Q: What does r2SCAN+rVV10 give for a surface Ni atom (bonded to 4 Si, and to Ga of the adsorbate; 0.1 Å below the adsorbate-free surface's top heavy atom) beside reacted GaMe3 (split into CH3Ga (on Ni and Si) and 2 × CH3 (on Si)) on pristine (010) facet of Pnma NiSi (smallest lattice constant b) (coverage 0.89 per nm²) (remark: the thin slab distorts; the surface is metastable, as it has a lower form; other products may be lower)?
A: The shortest bond length Ni-Si is 2.23 Å, the longest bond length Ni-Si is 2.26 Å and the bond length Ni-Ga (to the adsorbate) is 2.45 Å.